DFT results

Q: What does r2SCAN + Boltzmann transport give for the mixed molybdenum/silicon-terminated (100) surface of the A15 compound Mo₃Si after adsorption of one O atom per simulation cell (95 Å² surface cell) (remark: this method missed its lab check on pure metals)?
A: The 1 - p (0 for a specular surface) is 0.350, the direction-averaged (ρ − ρ_bulk)·d per surface of a thick film is 6.99 μΩ cm nm, the thick-film resistivity increase times thickness per surface for current along the lower-resistivity of two perpendicular in-plane axes is 6.80 μΩ cm nm, the thick-film (ρ − ρ_bulk)·d per surface for current along the more resistive of two perpendicular in-plane axes is 7.16 μΩ cm nm, the diffuse scattering cross section per defect is 23.1 Å² and the surface-defect resistivity increase times thickness, referred to the clean surface, per 1 nm⁻² of defects is 4.62 μΩ cm nm.

Q: What does one-shot HSE06 on r2SCAN+rVV10 orbitals and geometries give for a free-standing (100) film of 6 cation layers cut from antipolar orthorhombic (Pbca) Hf0.5Zr0.5O2 (indexed on a 10.0 × 5.2 × 5.1 Å cell, Hf and Zr in alternate planes, with 1 H2O taken up on each face per 27 Å² cell) (remark: not checked against measurements; sensitive to the arrangement of H; the k-mesh can miss a band edge)?
A: The mean electron affinity χ of the two faces, referenced to the bulk conduction band minimum is 2.02 eV.

Q: What does harmonic transition-state theory on RPBE//rev-vdW-DF2 give for C₂H₂* → CHC* + H* on Rh(211)?
A: The log₁₀ of the forward rate constant kf (s⁻¹) at 200 °C is 12.4, the log₁₀ of the forward rate constant kf (s⁻¹) at 300 °C is 12.6, the log₁₀ of the forward rate constant kf (s⁻¹) at 400 °C is 12.7, the base-10 logarithm of the per-site reverse rate constant in s⁻¹ at 300 °C and unit coverages is 7.4 and the common logarithm of the reaction probability per molecule striking the surface from the gas at 300 °C is 0.0.

Q: What does r2SCAN-D4//ωB97X-D3(BJ) give for gaseous AlMeEt (name: ethyl(methyl)aluminium)?
A: The first adiabatic ionization energy is 6.21 eV.

Q: What does transition-state theory on r2SCAN+rVV10 give for the reaction O-AlMe2* + O3 → O-AlMe(CH2-OOOH)* (oxidant's insertion; following O-H* + AlMe3 → O-AlMe2* + CH4; the grafted Al is bonded to one O and one OH of the surface) on OH-terminated α-cristobalite SiO₂(101), 4.9 single SiOH/nm² (1.63 nm² cell) (remark: not checked against measurements; a lower path may exist; one determinant describes ozone poorly)?
A: The log10 of the number of barrier crossings per second per free site from the gas at 1 Torr, 100 °C is 0.9, the log10 of the number of barrier crossings per second per free site from the gas at 1 Torr, 200 °C is 1.1, the log10 of the number of barrier crossings per second per free site from the gas at 1 Torr, 300 °C is 1.3, the log10 of the number of barrier crossings per second per free site from the gas at 1 Torr, 400 °C is 1.5, the log10 of the rate coefficient in s⁻¹ for crossing the barrier out of the adsorbed state at 100 °C is 5.6 and the log10 of the rate coefficient in s⁻¹ for crossing the barrier out of the adsorbed state at 200 °C is 6.9.

Task: estimate the transition-state theory on rev-vdW-DF2//r2SCAN+rVV10 result for aniline adsorbed on Si(110) surface with each topmost Si atom capped by one hydrogen atom (1.25 nm² cell, gas at 10 Pa) (remark: not checked against measurements).
Answer: log10 of the equilibrium fractional coverage by the intact molecule at 250 °C, ignoring reactions -8.6

Task: estimate the r2SCAN+rVV10 result for HfCp(NMe2)3 adsorbed on bare β-Mo2N(001) (coverage 0.69 per nm², intact) (remark: the surface is metastable, as it has a lower form).
Answer: substrate deformation energy E_def,sub 0.71 eV, deformation energy of the adsorbate 2.54 eV, interaction energy between the distorted adsorbate and distorted surface -6.47 eV and dispersion component of the adsorption energy from the nonlocal correlation functional -1.44 eV

Q: What does r²SCAN give for Li impurity in ZrN in No. 225 (rich limits set by the pure elements or spontaneous vacancies, ignoring other compounds) (remark: this method missed its lab check)?
A: The equilibrium Ea for Zr-vacancy-assisted diffusion from the ground-state site, Zr-rich is 5.61 eV and the equilibrium activation energy Q for diffusion via Zr vacancies in the N-rich limit, measured from its lowest-energy site is 3.39 eV.

Q: What does r²SCAN give for a Ga atom (bonded to 4 O; 2.84 Å from the defect) at interstitial H (charge +1; as a hydroxyl; nearest metals Zn at 2.3 Å, In at 2.6 Å, In at 2.8 Å, Ga at 2.8 Å and Zn at 3.3 Å) in amorphous In-Ga-Zn oxide (In:Ga:Zn = 1:1:2) (remark: such values missed their lab check; a learned potential made the glass)?
A: The gallium-71 quadrupolar coupling C_Q is 13.0 MHz and the electric-field-gradient (EFG) asymmetry η is 0.39.

Task: estimate the optB88-vdW//rev-vdW-DF2 result for the reaction CHCCHCCCHCHO* + O* → CHCCHCCCHCO* + OH* on Ru(10-11) (remark: the same calculation in rev-vdW-DF2 missed its lab check; a lower path, on which other bonds change too, may exist; the barrier may be far too high, as the path may not begin at the reactant's lowest pose).
Answer: energy barrier measured from the isolated adsorbed reactants 1.83 eV

Q: What does HSE give for Br substituting for O in baddeleyite-type HfO₂ (on the O site with 3 Hf neighbours at a mean 2.08 Å, net spin 1 μB at charge +4 and 0 μB at charge +3) (remark: it has rearranged away from the named sites; one charge is never the lowest (negative U); the host itself traps this carrier about as well)?
A: The (4+/3+) CTL above the VBM is 0.08 eV and the (4+/3+) CTL below the CBM is 5.63 eV.

Q: What does HSE give for Ga-site Sn with added H close to the a-Al₂O₃/a-InGa₃Zn₂O₈ interface (0.7 Å into the amorphous InGa3Zn2O8 from interface 1) (remark: one site in one model; an unsure charge correction; not checked against measurements)?
A: The passivation reaction energy at the midgap Fermi level of amorphous InGa₃Zn₂O₈, chemical potential set by H₂ molecules (negative if exothermic) is -2.11 eV.

Task: estimate the HSE result for interstitial O₂ in low-density a-InGaZnO₄ (4.75 g/cm³) (at a site beside a void where it rests at charge 0 as a triplet O2 molecule, with O bonded to no metal, and O bonded to no metal) (remark: a learned potential made the glass; not checked against measurements, and a related check on crystals missed; one site in one model).
Answer: effective correlation energy U_eff 0.19 eV

Task: estimate the optB88-vdW//rev-vdW-DF2 result for N(CH₃)₃* dissociation to CH₃N(CH₂)CH₃* + H* on Ni-terminated δ-Ni₂Si(100) (cell axes ordered b < a < c) (remark: the same calculation in rev-vdW-DF2 missed its lab check).
Answer: ETS − EIS, with the adsorbed reactant as initial state 1.18 eV and apparent activation barrier, referenced to the gas-phase reactant -0.39 eV

Task: estimate the r²SCAN result for a N–vacancy defect pair (N_O–Va_O) in α-Al₂O₃ in No. 167 (charge +3, atom: N with 1 O at 1.56 Å and 2 Al at 1.80 Å, part of the defect).
Answer: ground-state Bader charge of N -1.32 e

Q: What does r2SCAN+rVV10 give for the reaction N-H* + Hf(NMe2)4 → N-Hf(NMe2)3* + HNMe2 (Hf(NMe2)4 = tetrakis(dimethylamido)hafnium) on a-Si₃N₄ (F: 4.3 nm⁻², NH: 4.3 nm⁻²) (1.16 nm² cell) (remark: its edge-sharing tetrahedra may be unusually reactive; one patch of a glass that a learned potential made; the slab has a lower form)?
A: The d(Hf–N) of the new bond in the product is 2.05 angstrom.

Q: What does harmonic transition-state theory on rev-vdW-DF2 give for the reaction Ti(C6H6)* → Ti(cyclo[CCHCHCHCHCH])* + H* on Si-terminated C54-TiSi2(111) (remark: this method missed its lab check on barriers; the barrier may be too low, as DFT didn't follow the whole path)?
A: The log₁₀ of the forward rate constant kf (s⁻¹) at 200 °C is -5.6, the log₁₀ of the forward rate constant kf (s⁻¹) at 300 °C is -2.5, the log₁₀ of the forward rate constant kf (s⁻¹) at 400 °C is -0.3 and the base-10 logarithm of the per-site reverse rate constant in s⁻¹ at 300 °C and unit coverages is 1.6.

Q: What does r2SCAN+rVV10 give for one CO2 molecule in organosilicate glass (SiCOH) with one methyl group to three Si (modelled as Si30C10O55H30) (at one cell's lowest site, centred 2.32 Å from the nearest atom of the undisturbed glass, closest contact O to H 2.48 Å, at rest) (remark: the glass is a bond-switching model)?
A: The 7th highest harmonic normal-mode frequency of the gas species with the glass network fixed is 90 cm^-1, the 8th highest harmonic normal-mode frequency of the gas species with the glass network fixed is 80 cm^-1 and the 9th highest harmonic normal-mode frequency of the gas species with the glass network fixed is 60 cm^-1.

Task: estimate the LAK on r2SCAN geometries result for an H atom (neighbours Zn at 1.62 Å (which has 2 O), Zn at 1.75 Å (3 O); nearest O at 2.81 and 2.97 Å) at an O vacancy holding two H (charge 0; as two H on metals; the missing O was bonded to 4 Zn; nearest metals Zn at 1.7 Å, Zn at 1.8 Å, Zn at 2.8 Å, Zn at 2.9 Å and Zn at 3.7 Å) in non-crystalline Ga-Zn oxide of metal composition Ga:Zn = 1:5 (remark: such values missed their lab check, which had only other elements; a learned potential made the glass).
Answer: electric quadrupole coupling constant C_Q of the ²H nucleus 0.089 MHz and electric-field-gradient (EFG) asymmetry η 0.04

Task: estimate the r²SCAN result for the MnP-type NiSi(010) / about 10 Å of melt-quenched TiN / MnP-type NiSi(010) junction (the lowest in energy of 3 small samples, listed from the bottom up, close-packed rows parallel) (remark: a learned potential made the glass).
Answer: net Q_Bader/A of the bottom NiSi -1.5 e/nm², Bader charge per area on the TiN (positive = electron deficit) 0.4 e/nm² and areal net Bader charge of the upper NiSi 1.1 e/nm²

Q: What does PBE0-D3(BJ)/SMD//B3LYP-D4 give for the Zn-O bond-breaking step in the etching of In, Ga, Zn or Sn oxide (e.g. IGZO or ITO, modeled by the Zn(OH)(H₂O)₂-OZn(OH)(H₂O)₂ cluster) by aqueous HF₂⁻ (3 further explicit waters, etchant at 1 mol/L, a path on which the metal first binds the new group) (remark: this method missed its lab check; the change with temperature is unreliable; the metal has fewer neighbors than in many solids, so may react far more easily than its film; the metal may hold too few waters; ωB97M-V's barriers on metals are below measured ones; forms with a further bridge, which can be much lower, were left out)?
A: The log10 of the per-bond transition state theory rate in s⁻¹ at 80 °C in 1 M etchant is 6.1.

Task: estimate the HSE06-D3(BJ)//r2SCAN+rVV10 result for the reaction O-H* + AlMe2Cl → O-AlMeCl* + CH4 (first ligand exchange) on hydroxylated monoclinic ZrO2(001), with 7.5 bridging OH per nm² (1.07 nm² cell) (remark: not checked against measurements).
Answer: E_ads before reaction (negative = bound) -2.36 eV, overall reaction energy, from separated reactants to separated products -2.41 eV, energy of the separated products relative to the separated reactants, at the best site found -3.91 eV, E_rxn with the gaseous product still adsorbed, relative to the separated reactants -2.61 eV and desorption energy of the volatile product 0.20 eV

Task: estimate the r2SCAN-D4//ωB97X-D3(BJ) result for gaseous Sb(SiH3) (name: (silyl)antimony) (remark: the singlet is spin-contaminated, so the true gap is probably about twice this).
Answer: E(singlet) − E(triplet) 0.27 eV

Task: estimate the r2SCAN-D4//ωB97X-D3(BJ) result for the gas-phase ion-pair formation e⁻ + Mo(NtBu)(NMe2) → Mo(NMe2)⁻ + NtBu⁺ (rearranged) + e⁻ (remark: not checked against measurements).
Answer: thermochemical reaction threshold ΔE(0 K) 10.12 eV